Calculated properties

GGA-PBEsol gives Bi at the Sb position (BiSb) in cubic CeSb (cerium monoantimonide) [#225] (1/16 substitution) an a-axis lattice constant of 6.272 Å, an average distance from the impurity site to the 6 nearest atoms of 3.166 Å and an atomic volume change ΔΩ/Ω0 of 0.380 %. r²SCAN gives monoclinic W2Ta3Hf3C8 [#10] a mass density of 14.12 g/cc, a mean nearest-neighbour distance of 2.230 Å, an a-axis lattice constant of 5.506 Å, a b-axis lattice constant of 3.183 Å, a cell parameter along the c axis of 10.52 Å and a lattice parameter β (conventional cell) of 100.2 °. BEEF-vdW predicts that the monoclinic NbLi2O3 (010) surface [#12] (slab thickness = 8.8 Å) (remark: doubtful: it includes the strain energy of another functional's geometry) has an E_surf of 1.52 J m⁻². Measurements on PbLi (Pm-3m) find a = 3.561 Å (B2). r²SCAN gives β-PbLi an a-axis lattice constant of 3.543 Å.